DFT results

MoPt₅Cu₄ intermetallic (P4/mmm), (101) surface, t_film = 5.4 Å
functional: DFT-r2SCAN
D(E) averaged from about 0.2 eV below to about 0.2 eV above E_F: 0.799 states/eV per atom

Ta₂WMoC₄ (tantalum tungsten molybdenum carbide) (P3m1), (112̄0) surface, t_film = 4.4 Å
functional: SG4
D(E) averaged from about 0.2 eV below to about 0.2 eV above E_F: 0.597 states/eV per atom

Y₂Pt₄InGa intermetallic (P3̄m1), (101̄0) surface, t_film = 7.7 Å
functional: DFT (LDA)
remark: doubtful
D(E) averaged from about 0.2 eV below to about 0.2 eV above E_F: 0.469 states/eV per atom

CaPtAuAl₂ intermetallic (P4/nmm), (100) surface, t_film = 8.6 Å
functional: DFT-r2SCAN
remark: doubtful
D(E) averaged from about 0.2 eV below to about 0.2 eV above E_F: 0.554 states/eV per atom

NiYb, (010) film, about 10 Å thick, with Pt for the outermost Ni
functional: DFT-r2SCAN
remark: 4f moments left out
D(E) averaged from about 0.2 eV below to about 0.2 eV above E_F: 0.518 states/eV per atom
largest atomic spin magnetic moment: 0.001 μB

MnAu₈Cu₂ intermetallic, thin film exposing the (110) face, roughly 8 angstroms thick, using the ordered phase's crystallographic axes, outermost gold atoms replaced by palladium
functional: DFT-PBEsol
D(E) averaged from about 0.2 eV below to about 0.2 eV above E_F: 0.305 states/eV per atom

MgCo₃Al₂ intermetallic (P4/mmm), (110) surface, t_film = 6.1 Å
functional: DFT-PBEsol
D(E) averaged from about 0.2 eV below to about 0.2 eV above E_F: 1.233 states/eV per atom
spin polarisation of the electronic states near the Fermi level: -51.98 %
largest atomic spin magnetic moment: 0.657 μB

CaZr₄Zn₅ intermetallic (P4/mmm)
functional: vdW-DF-C09
D(E) averaged from about 0.2 eV below to about 0.2 eV above E_F: 0.489 states/eV per atom